DFT results

Compound & Symmetry & System & Method & Remark & Result \\
\hline
monoclinic hafnium dioxide & - & Lu–C complex (Lu_Hf–C_O), charge +2, spin 1/2, on the O site with 3 Hf at a mean 2.08 Å, about C1 symmetry, nucleus: Lu with 6 O at 2.13 to 2.28 Å and 1 C at 2.65 Å, part of the defect, 2.65 Å from the atom with the most spin & HSE06 & the isotropic part lacks core polarization & Fermi contact hyperfine coupling of ¹⁷⁵Lu -11.6 MHz; anisotropic ¹⁷⁵Lu hyperfine constant b (A∥ = a + 2b) 1.46 MHz \\
the reactant complex of the gas-phase oxidative addition Ir(Me-amd)(CO)2 + CH3OH → IrH(Me-amd)(CH3O)(CO)2 & - & singlet; Me-amd: N,N'-dimethylacetamidinate & ωB97M-V//ωB97X-D3(BJ) & not checked against measurements & H_rel (298 K, separated reactants as zero) -26.8 kJ mol⁻¹ \\
a-GaZnO (Ga:Zn = 1:1) & - & Zn atom (bonded to 4 O; 3.64 Å from the defect) at an O vacancy holding one H (charge +1; as H on metal; the missing O was bonded to 1 Ga and 3 Zn; nearest metals Zn at 1.7 Å, Zn at 2.0 Å, Ga at 2.1 Å, Zn at 2.9 Å and Ga at 3.4 Å) & r2SCAN & such values missed their lab check; a learned potential made the glass; the sign means little, as η is near 1 & C_Q (e²qQ/h) of ⁶⁷Zn -28.2 MHz; EFG asymmetry parameter η 1 \\
SiO2/4H-SiC structure (polar faces) after nitridation & - & Si atom (bonded to 3 O at 1.59 to 1.65 Å and 1 N at 1.72 Å; 3.5 Å from the defect's centre; 1.7 Å into the amorphous SiO2 from the interface at the Si face (0001) of 4H-SiC) at interstitial H (charge +1; 1.4 Å into the amorphous SiO2 from the interface at the Si face (0001) of 4H-SiC) in a stack & HSE06 ΔSCF & atoms' shifts narrowly missed their lab check; one small model of the interface; the frozen core made Si's shifts 12% too large in test molecules & Si 2p core-level shift relative to the same atom in the defect-free structure 0.49 eV \\
fivefold site of ScF3(100) & - & reaction Sc(OH)2* + F* → Sc vacancy + ScF(OH)2(g) at a top Sc atom (originally bonded to 5 F), simulation cell with a 1.62 nm² cross-section parallel to the surface & r2SCAN+rVV10 & not checked against measurements; includes a rearrangement of the surface; the vacancy's form may be peculiar to r2SCAN+rVV10 & energy cost of releasing the etch product from the surface into the gas phase 5.69 eV \\
dihafnium silicide & I4/mcm & random vacancies on the Hf sublattice, Hf-site fraction 9%, overall site fraction 6.2/100 & LDA on PBEsol geometries & not fully relaxed & N(EF) 0.68 states/(eV atom) \\
hydrogen interstitial (H_i) in low-density amorphous InGaZnO4, density 5.53 g/cc & - & mean over 5 sites with 2 In around the hydroxyl's O, Fermi level at the conduction band minimum, against ½H2 & HSE06 & a learned potential made the glass; not checked against measurements & defect formation energy E^f[X^q] for q = +1 -0.68 eV \\
amorphous Al2O3 with 7.2 OH groups/nm² & - & surface O atom (bonded to H and Al, and to Hf of the adsorbate; level with the adsorbate-free surface's top heavy atom) beside intact adsorbed Hf(OiPr)4, coverage = 0.45/nm2 & HSE06 ΔSCF on r2SCAN+rVV10 geometries & its lab check passed, but had no case like this; one small patch, and a learned potential made the glass; the surface is metastable, as it has a lower form & O 1s binding energy (referenced to the vacuum level of the adsorbate-free surface, calibrated to one measured line) 537.07 eV; O 1s chemical shift referenced to the substrate's own O 1s line 1.08 eV \\